Fe8Sn in I4/mmm by r2SCAN → net magnetization 2.40 μ_B/atom
Ca2CuRuO6 in P21/c by r2SCAN → net magnetization 0.10 μ_B/atom